With r2SCAN+U, we obtain for SrCo(CO3)2 (P-1) a number of electrons in occupied 3d states per Co atom of 7.2, an occupied Co 3d band centre relative to the VBM of -2.38 eV, a number of electrons in occupied 2p states per C atom of 1.4, an occupied C 2p band centre relative to the VBM of -6.64 eV, a number of electrons in occupied 2p states per O atom of 4.9 and an occupied O 2p band centre relative to the VBM of -3.77 eV.